First-principles data

- hexagonal FeGeSc (P-62m): DFT (r2SCAN) rms displacement along one axis at 0 K (Sc) 0.046 Å, rms displacement along one axis at 0 K (Fe) 0.043 Å, rms displacement along one axis at 0 K (Ge) 0.039 Å
- rhombohedral O6PtSr3Zn (R-3c): DFT (r2SCAN) rms displacement along one axis at 0 K (Sr) 0.038 Å, rms displacement along one axis at 0 K (Zn) 0.044 Å, rms displacement along one axis at 0 K (Pt) 0.025 Å, rms displacement along one axis at 0 K (O) 0.059 Å
- monoclinic CuO8S2Zn (P2_1/c): DFT (r2SCAN) rms displacement along one axis at 0 K (Cu) 0.045 Å, rms displacement along one axis at 0 K (Zn) 0.044 Å, rms displacement along one axis at 0 K (S) 0.040 Å, rms displacement along one axis at 0 K (O) 0.060 Å
- Ca5Ga6O14 (Cmc21): DFT (r2SCAN) rms displacement along one axis at 0 K (Ca) 0.050 Å, rms displacement along one axis at 0 K (Ga) 0.038 Å, rms displacement along one axis at 0 K (O) 0.059 Å
- cubic Ba2FeLaO6 (Fm-3m): r²SCAN+U rms displacement along one axis at 0 K (Ba) 0.039 Å, rms displacement along one axis at 0 K (La) 0.031 Å, rms displacement along one axis at 0 K (Fe) 0.034 Å, rms displacement along one axis at 0 K (O) 0.064 Å
- chalcopyrite As2SiZn: DFT (r2SCAN) rms displacement along one axis at 0 K (Zn) 0.047 Å, rms displacement along one axis at 0 K (Si) 0.048 Å, rms displacement along one axis at 0 K (As) 0.040 Å
- triclinic BaO9Si3Sr2 (P-1): DFT (r2SCAN) rms displacement along one axis at 0 K (Ba) 0.041 Å, rms displacement along one axis at 0 K (Sr) 0.041 Å, rms displacement along one axis at 0 K (Si) 0.043 Å, rms displacement along one axis at 0 K (O) 0.059 Å
- Lu2MgS4 (Fd-3m): DFT (r2SCAN) rms displacement along one axis at 0 K (Lu) 0.035 Å, rms displacement along one axis at 0 K (Mg) 0.058 Å, rms displacement along one axis at 0 K (S) 0.051 Å